Computed values

Compound; Symmetry; System; Functional; Remark; Result
Ti2NbW3Al10; P4mm; +3% biaxial strain in the (110) plane, other dimensions held; LDA; doubtful; E(ε) − E(0) 30.05 meV per atom
ordered GaP₀.₅As₀.₅; Pmn2₁, #31; (001)-plane biaxial strain: +2%; GFN1-xTB (tight binding); -; "E(ε) − E(0) 5.016 meV per atom; average in-plane stress (tensile positive) 1.714 GPa"
CuLaOSe; P4/nmm, #129; (001)-plane biaxial strain: -2%; PET-OMAD-S (machine-learned potential); -; "E(ε) − E(0) 5.824 meV per atom; average in-plane stress (tensile positive) -2.648 GPa"
B20 MnSi; P213; +0.5% biaxial strain in the (001) plane; MACE-MPA-0 (machine-learned potential); -; "E(ε) − E(0) 0.697 meV per atom; average in-plane stress (tensile positive) 1.882 GPa"